DFT results

DFT-PBEsol predicts that a N_{O} center (site 3 of 3) in Sc₂LuLaO₆ (Imm2, No. 44) (sublattice concentration 1/18) has a substitutional energy of 5.5 eV. r²SCAN+rVV10 predicts that an In_{Ge} center (next to 2 Ge and 2 Si) in GeSi₂ (Fmmm, No. 69) (sublattice concentration 1/12) (remark: doubtful) has a substitutional energy of 0.9 eV. DFT-r2SCAN predicts that a P_{S} center in Bi₂Rh₃S₂ (I2₁3, No. 199) (sublattice concentration 1/8) has a substitutional energy of 0.4 eV. DFT-r2SCAN predicts that a Cs_{K} center in K₂B₂ZrO₆ (R3̄m, No. 166) (sublattice concentration 1/8) has a substitutional energy of 0.6 eV. N12 gives As substituting for Bi in Ca4Bi2O (I4/mmm) (1 in 10) (remark: doubtful: it includes the strain energy of another functional's geometry) a substitutional energy of -0.5 eV. mBEEF gives Au substituting for Ag in Ag4Al (C2/m) (1 in 24) (remark: doubtful: it includes the strain energy of another functional's geometry) a substitutional energy of -0.4 eV. DFT-PBEsol predicts that Cu substituting for Ru (next to 6 Ru and 8 V) in V2Ru3Zn (P4/mmm) (1 in 12) has a substitutional energy of 0.6 eV. DFT-r2SCAN gives a C_{P} center (site 3 of 6) in Al₂In₅NP₆ (P1, No. 1) (sublattice concentration 1/12) (remark: doubtful) a substitutional energy of 2.9 eV. PET-MAD-S 1.6 (machine-learned potential) gives a La_{Sr} center (9-fold site) in Zn₂MgSr₅ (Fmmm, No. 69) (sublattice concentration 1/20) a substitutional energy of 0.1 eV. DFT-HSE06 predicts that Hg substituting for Ag in K2AuAgO4 (Pm) (1 in 4) (remark: doubtful: two programs disagree under PBEsol) has a substitutional energy of 0.2 eV. r²SCAN-L predicts that In substituting for Zn in AuCu2Zn (P4/mmm) (1 in 8) (remark: doubtful: it includes the strain energy of another functional's geometry) has a substitutional energy of 0.4 eV. DFT-HSE06 gives an Al_{Sn} center in SnGa₅Ba₅ (P6̄m2, No. 187) (sublattice concentration 1/4) a substitutional energy of 1.9 eV. OFR2 predicts that a Lu_{Y} center in GaY₂Te (R3̄m, No. 166) (sublattice concentration 1/14) (remark: doubtful: it includes the strain energy of another functional's geometry) has a substitutional energy of 0.3 eV. optPBE-vdW predicts that a Ca_{Ti} center in cubic titanium carbide (sublattice concentration 1/16) (remark: doubtful: it includes the strain energy of another functional's geometry) has a substitutional energy of 5.2 eV. PET-MAD-S 1.6 (machine-learned potential) predicts that a S_{C} center in Al₂Ta₃C (P4₁32, No. 213) (sublattice concentration 1/4) has a substitutional energy of 0.7 eV. r²SCAN+rVV10+SOC predicts that a Be_{Si} center (site 2 of 2) in silicon diselenide (P2₁/c, No. 14) (sublattice concentration 1/8) has a substitutional energy of 1.0 eV.